We ran ωB97M-V/SMD//B3LYP-D4 on the cleavage of the In–As bond by aqueous HF2⁻ in the In(OH)2(H2O)-AsH2 cluster model of InAs (3 extra explicit H2O, [etchant] = 1 M, incoming ligand coordinates to the metal first) (remark: this method missed its lab check; includes the metal's uptake of water; the metal may hold too few waters) and found that its relative electronic energy of IM1 with the bond uncleaved and a new non-water group on the metal center (separated reactants as zero) is -110.4 kJ/mol and its TS3 electronic energy referenced to the free reactants (In-F bond-forming step) is -27.5 kJ/mol.